DFT results

compound & symmetry & system & functional & remark & result \\
\hline
appearance of H⁺ from gaseous TeHBr under electron impact (co-products: TeBr + 2 e⁻) & - & - & PBE0-D3(BJ)//ωB97X-D3(BJ) & not checked against measurements & thermochemical onset at 0 K 16.11 eV \\
the gas-phase dissociative electron attachment e⁻ + SiCl2BrI → SiClBrI⁻ + Cl & - & - & PBE0-D3(BJ)//ωB97X-D3(BJ) & not checked against measurements & thermochemical onset at 0 K 1.37 eV \\
otherwise hydrogen-terminated Ge(001) 2x1 surface & - & reaction Si2H5* → SiH* + SiH4(g) (elimination from an adsorbed fragment; the group's SiH3 leaves with one of its own H atoms) at the two atoms of one dimer (Ge-Si2H5 and Ge-H), 2.56 nm² cell & transition-state theory on rev-vdW-DF2//r2SCAN+rVV10 & not checked against measurements; the products lie above the transition state & log10 of the rate constant in s⁻¹ from the start of the path at 300 °C -0.9; log10 of the rate constant in s⁻¹ from the start of the path at 400 °C 1.2; log10 of the rate constant in s⁻¹ from the start of the path at 500 °C 2.8 \\
gas-phase dissociative electron attachment e⁻ + InCl2(NEt2) → InCl2⁻ + NEt2 & - & - & ωB97M-V//ωB97X-D3(BJ) & not checked against measurements & thermochemical onset at 0 K -0.93 eV \\
Ga in place of one W atom 5.1 Å below the Si-terminated tetragonal WSi2(112) surface & - & - & RPBE on rescaled rev-vdW-DF2 geometries & the same calculation in rev-vdW-DF2 missed its lab check on pure metals & substitution energy E_sub with GaH3 gas minus 3/2 H2 as the Ga reservoir and solid W as the W reservoir 1.98 eV \\
wet-etch step in which aqueous HF2⁻ breaks the Si-Sn bond of the SiGeSn cluster model Si(OH)3-SnH3 & - & 3 further explicit waters, etchant at 1 mol/L, associative path & r2SCAN-D4/SMD//B3LYP-D4 & this method missed its lab check & ΔG of the reactant complex vs. separated reactants (25 °C) -0.1 kJ/mol; free energy of the Si–F bond-forming transition state TS1 relative to the isolated reactants at 25 °C 36.4 kJ/mol; ΔG for forming the first intermediate, an adduct, from the separate reactants at 25 °C 14.5 kJ/mol; second-intermediate free energy referenced to the free reactants (bond broken, entering group bonded to the centre, 25 °C) -42.8 kJ/mol; TS3 free energy referenced to the free reactants (H transfer, 25 °C) -31.6 kJ/mol; relative Gibbs energy of the post-reaction complex (25 °C, separated reactants as zero) -98.3 kJ/mol \\
vacancy-compensated Ni-doped Pca2₁ HfO2, Ni on 3.12% of cation sites and vacancies on 1.56% of O sites & - & stress-free, one quasi-random Hf31NiO63 cell, uniform polarization reversal with the polar and spacer layers swapping roles & r2SCAN+rVV10 & not checked against measurements & relative energy of the reversed state (initial state = 0, dopants not redistributed) 19.8 meV per formula unit; spontaneous polarisation along c, taken as half the switched charge 50.5 μC/cm2 \\
LiYCu2P2 & P-3m1 & r2SCAN structure & LAK & - & specific Sharvin conductance, (0001) plane 0.0765 ×10¹⁵ S/m²; specific Sharvin conductance, (10-10) plane 0.0734 ×10¹⁵ S/m²; specific Sharvin conductance, (11-20) plane 0.0727 ×10¹⁵ S/m²; specific Sharvin conductance, (10-11) plane 0.0728 ×10¹⁵ S/m² \\
otherwise H-terminated 4H-SiC(000-1) & - & reaction C2H4(g) → C2H4* (addition to dangling bonds; one C atom bonds to the bare site) at a bare C atom, a neighbouring C bears H, 0.98 nm² cell & transition-state theory on ωB97M-V//r2SCAN+rVV10 & r2SCAN+rVV10 missed its lab check on barriers & log10 r (r in s⁻¹ per free site), from the gas phase at 1 Torr and 1100 °C 2.7; log10 r (r in s⁻¹ per free site), from the gas phase at 1 Torr and 1350 °C 2.8; log10 r (r in s⁻¹ per free site), from the gas phase at 1 Torr and 1600 °C 2.9 \\
aqueous half-reaction [Co(HO2)(H2O2)(O2)(H2O)3] + e⁻ ⇌ [Co(HO2)3(H2O)3]⁻ & - & ligand, in any protonation state: peroxide & PBE0-D3(BJ)/SMD//B3LYP-D4 with no outer waters and a literature proton hydration energy & the same calculation in ωB97M-V/SMD missed its lab check; the method's mean absolute error on like measurements is 0.38 V; a ligand is largely a radical, so the oxidation state is only formal & standard electrode potential relative to the standard hydrogen electrode (SHE) 0.01 V \\
gas-phase dissociative electron attachment e⁻ + BHMe → BH + CH3⁻ & - & - & CCSD(T)//ωB97X-D3(BJ) & not checked against measurements & thermochemical onset at 0 K 3.37 eV \\
amorphous In-Ga-Zn oxide (In:Ga:Zn = 2:1:1) & - & In atom (bonded to 5 O; 3.14 Å from the defect) at an O vacancy holding two H (charge +2; as one H on metal and a hydroxyl; the missing O was bonded to 3 In; nearest metals In at 1.9 Å, In at 2.1 Å, In at 2.3 Å, In at 3.1 Å and Ga at 3.3 Å) & LAK on r2SCAN geometries & such values missed their lab check, which had only other elements; a learned potential made the glass & C_Q(¹¹⁵In) -124 MHz \\
amorphous oxide with a metal composition of In:Ga:Zn = 4:2:3 & - & 24 Zn atoms, defect-free, quenched sample 4 & r2SCAN with semicore states & such values missed their lab check; a learned potential made the glass & mean absolute ⁶⁷Zn quadrupolar coupling constant C_Q over all sites 23.4 MHz; magnitude of the ⁶⁷Zn quadrupole coupling constant C_Q averaged over the 20 atoms with 4 O nearest neighbors 24.7 MHz; magnitude of the ⁶⁷Zn quadrupole coupling constant C_Q averaged over the 4 atoms with 5 O nearest neighbors 17.2 MHz \\
gas-phase dissociation SnMeCl2 → SnCl2 + CH3 & - & - & B2GP-PLYP-D3(BJ)//ωB97X-D3(BJ) & not checked against measurements & BDE(0 K) 0.86 eV \\
Sr2TiO4 in the Ruddlesden-Popper structure with 1 substitutional Ca on the Sr sublattice per 4-formula-unit cell & - & stress-free, space group Cm & r2SCAN+rVV10 & not checked against measurements & effective number of nearest neighbors around Ca 7.6; largest Ca displacement magnitude u_max from ideal positions 0.15 Å; ⟨Ti–X⟩ bond length 1.949 Å; min. Ti bond length 1.906 Å; effective number of nearest neighbors around Ti 6; largest Ti displacement magnitude u_max from ideal positions 0.05 Å \\
amorphous oxide with a metal composition of In:Ga:Zn = 1:3:2 & - & O atom (bonded to 2 In and 1 Ga; 2.89 Å from the defect) at interstitial H (charge -1; as a hydroxyl; nearest metals Zn at 2.3 Å, Ga at 2.4 Å, Ga at 2.4 Å, In at 2.8 Å and In at 3.2 Å) & HSE06 on r2SCAN geometries & such values missed their lab check; a learned potential made the glass; metals trap two of the electrons, and in HSE06 such forms are almost never as stable as charge +1; includes a lasting rearrangement of the glass & electric quadrupole coupling constant C_Q of the O-17 nucleus 5.97 MHz \\